First-principles data

Compound; Symmetry; Case; Method; Remark; Result; experiment
HfNbCN; C2, monoclinic; -; GGA-PBE; -; density of states N(E) averaged over approximately E_F ± 0.4 eV 0.319 states/eV per atom; -
trititanium pentoxide; C2/m, monoclinic; -; r²SCAN; doubtful; density of states N(E) averaged over approximately E_F ± 0.4 eV 0.383 states/eV per atom; -
CoNi3Cu8; Pm-3m, cubic; (110) biaxial strain, ε = -1.2%; GGA-PBE; -; "density of states N(E) averaged over approximately E_F ± 0.4 eV 0.877 states/eV per atom; electron spin polarization in an energy window around E_F -25.24 %; max. atomic spin moment m_s 1.618 Bohr magnetons; strain energy E_s 0.918 meV/atom; mean biaxial stress (tension positive) -0.914 GPa"; -
Nb2MoN3; P-6m2, hexagonal; -; r²SCAN; -; density of states N(E) averaged over approximately E_F ± 0.4 eV 0.347 states/eV per atom; -
Sb2Sr2CaCu2O8; I4/mmm, tetragonal; -; r2SCAN+rVV10; doubtful; density of states N(E) averaged over approximately E_F ± 0.4 eV 0.151 states/eV per atom; -
HfZrTi2Si8; Amm2, orthorhombic; -; GGA-PBEsol; -; "density of states N(E) averaged over approximately E_F ± 0.4 eV 0.270 states/eV per atom; VRH shear modulus G 108.4 GPa; VRH-averaged elastic modulus E 258.2 GPa; ν (Hill average) 0.191; isotropic aggregate V_P 7.221 km s⁻¹; speed of sound (shear waves, polycrystal) 4.464 km s⁻¹"; -
HfMoN2; P-6, hexagonal; -; r²SCAN; -; density of states N(E) averaged over approximately E_F ± 0.4 eV 0.186 states/eV per atom; -
BaZrNi8Sn2; Cmmm, orthorhombic; -2.25% [100] uniaxial strain, lateral dimensions fixed; GGA-PBEsol; -; density of states N(E) averaged over approximately E_F ± 0.4 eV 0.936 states/eV per atom; -
Co6HfZr2Si6; C2/m, monoclinic; (001) biaxial strain, ε = -1.6%; AM05; -; density of states N(E) averaged over approximately E_F ± 0.4 eV 0.555 states/eV per atom; -
Pb2SnHgTe4; P4/mmm, tetragonal; -; r²SCAN; -; density of states N(E) averaged over approximately E_F ± 0.4 eV 0.233 states/eV per atom; -
WV2ReS8; P-6m2, hexagonal; -; vdW-DF-C09; -; "density of states N(E) averaged over approximately E_F ± 0.4 eV 0.564 states/eV per atom; electron spin polarization in an energy window around E_F -4.27 %; max. atomic spin moment m_s 0.271 Bohr magnetons"; -
iron palladium; R-3m, rhombohedral; FM ordering; r²SCAN; -; "density of states N(E) averaged over approximately E_F ± 0.4 eV 0.779 states/eV per atom; electron spin polarization in an energy window around E_F -66.42 %; max. atomic spin moment m_s 3.095 Bohr magnetons"; FePd (P4/mmm): ordered moment = 2.9 μB (for Fe, neutron diffraction)
Cu3Co3O8; R-3m; -; GGA-PBEsol; -; "density of states N(E) averaged over approximately E_F ± 0.4 eV 0.749 states/eV per atom; electron spin polarization in an energy window around E_F 10.56 %; max. atomic spin moment m_s 2.034 Bohr magnetons"; -
Sr2Fe2O5; Ima2; spins alternating (100) planes; GGA-PBEsol; doubtful; "density of states N(E) averaged over approximately E_F ± 0.4 eV 0.375 states/eV per atom; electron spin polarization in an energy window around E_F 16.02 %"; -
Li2NbSe2; Fmm2, orthorhombic; -; r²SCAN; -; "density of states N(E) averaged over approximately E_F ± 0.4 eV 0.633 states/eV per atom; energy per atom referenced to the P-4m2-ordered phase with 67% unlike pairs -85.52 meV/atom"; -
HfZrTa2Te8; P2/m; +2.4% uniaxial strain along [010], other dimensions held; r2SCAN+D3(BJ); -; "density of states N(E) averaged over approximately E_F ± 0.4 eV 0.431 states/eV per atom; strain energy E_s 4.002 meV/atom; tension-positive uniaxial stress 1.937 GPa"; -
Hf2Ti4C3N3; Cm, monoclinic; -; GGA-PBEsol; -; density of states N(E) averaged over approximately E_F ± 0.4 eV 0.302 states/eV per atom; -
Ti2C; Fd-3m; -; GGA-PBEsol; -; density of states N(E) averaged over approximately E_F ± 0.4 eV 0.527 states/eV per atom; -
Hf2Zr3Ti3Si8; Pmm2, orthorhombic; under an applied pressure of 12 GPa; r²SCAN; -; density of states N(E) averaged over approximately E_F ± 0.4 eV 0.473 states/eV per atom; -
Ti8CN3; P2/m, monoclinic; +4.5% [010] uniaxial strain, lateral dimensions fixed; r²SCAN; -; "density of states N(E) averaged over approximately E_F ± 0.4 eV 0.544 states/eV per atom; strain energy E_s 31.10 meV/atom; tension-positive uniaxial stress 17.03 GPa"; -
NbW3S3Se5; Pm; +2.4% biaxial strain in the (001) plane; PBE+D3(BJ); -; "density of states N(E) averaged over approximately E_F ± 0.4 eV 0.239 states/eV per atom; strain energy E_s 15.68 meV/atom; mean biaxial stress (tension positive) 5.329 GPa"; -
Sn6C5Ge; P3m1; -; revPBE; -; density of states N(E) averaged over approximately E_F ± 0.4 eV 0.177 states/eV per atom; -
ZrTi2N3; C2/c; -; GGA-PBEsol; -; "density of states N(E) averaged over approximately E_F ± 0.4 eV 0.420 states/eV per atom; relative energy vs. Immm ordering 0.312 meV/atom"; -
Nb3VS8; Pmm2, orthorhombic; -; GGA-PBEsol; -; "density of states N(E) averaged over approximately E_F ± 0.4 eV 0.623 states/eV per atom; electron spin polarization in an energy window around E_F -5.93 %; max. atomic spin moment m_s 0.986 Bohr magnetons"; -
HfCo6Ge3Si3; P-6m2; -; r²SCAN; -; density of states N(E) averaged over approximately E_F ± 0.4 eV 0.541 states/eV per atom; -
Ta5W2C7; R-3m; -; r²SCAN; -; density of states N(E) averaged over approximately E_F ± 0.4 eV 0.344 states/eV per atom; -
TiTa2Al9; Fmmm, orthorhombic; (001) biaxial strain, ε = +1%; r²SCAN; -; "density of states N(E) averaged over approximately E_F ± 0.4 eV 0.250 states/eV per atom; strain energy E_s 3.290 meV/atom; mean biaxial stress (tension positive) 3.314 GPa"; -
Ir2Ni6GeSi7; Pm, monoclinic; -; GGA-PBEsol; -; density of states N(E) averaged over approximately E_F ± 0.4 eV 0.268 states/eV per atom; -
HfTiSi4; C2/m, monoclinic; -; WC; -; density of states N(E) averaged over approximately E_F ± 0.4 eV 0.261 states/eV per atom; -
tungsten trisulfide; P6/mmm, hexagonal; -; PBE+U; -; density of states N(E) averaged over approximately E_F ± 0.4 eV 0.433 states/eV per atom; -
Ti7NiSi8; Cm, monoclinic; (100) biaxial strain, ε = +1.6%; GGA-PBE; -; "density of states N(E) averaged over approximately E_F ± 0.4 eV 0.519 states/eV per atom; strain energy E_s 5.686 meV/atom; mean biaxial stress (tension positive) 3.760 GPa"; -
RhCo; Imma; -; GGA-PBEsol; doubtful: a missing or small moment may come from starting with too little spin, or none; density of states N(E) averaged over approximately E_F ± 0.4 eV 1.764 states/eV per atom; -